formula & symmetry & case & method & remark & result \\
\hline
Sn-decorated Σ3 (111)[1-10] STGB of BCC Mo & - & substituting for Mo, 1.45 solute atoms per nm² & PBEsol + Landauer transport & the same calculation in r2SCAN missed its lab check on pure metals' clean boundaries; may not be converged & segregation-induced change in GB specific resistance 0.077 fΩ m²; resistance-area product 0.849 fΩ m²; mean reflection coefficient for electrons 51.5 %; ballistic Landauer conductance per unit area 0.6069 ×10¹⁵ S/m² \\
alpha-quartz SiO2 & P3_221 & C_O-H_i complex, net spin 0 μB at charge +1 and 1 μB at charge 0 & DD-r2SCAN & such values missed their lab check & emission FWHM at 0 K for electron capture in charge state +1 0.68 eV; PL band width W(0 K) for hole capture by the 0 state 0.67 eV \\
elementary step SiCl2F2* → SiClF2* + Cl* on the Si-terminated (011) surface of MnP-type RhSi (axes b < a < c) & - & - & harmonic transition-state theory on RPBE//rev-vdW-DF2 & the reactant is unbound in this method, so this means little & log10 of the forward rate constant in s⁻¹ at 200 °C 1.7; log10 of the forward rate constant in s⁻¹ at 300 °C 3.6; log10 of the forward rate constant in s⁻¹ at 400 °C 4.9 \\
diamond cubic Si & Fd-3m & Sb_Si-Vac_Si complex, charge 0, spin 1/2, about Cs symmetry, nucleus: Si with 4 Si at 2.36 Å, 3.83 Å from the atom with the most spin & PBEsol on HSE06 geometries & the ground state is unsure; the isotropic part lacks core polarization & ²⁹Si isotropic hyperfine coupling constant -20.9 MHz; ²⁹Si dipolar hyperfine coupling T (A∥ = a_iso + 2T) -4.38 MHz \\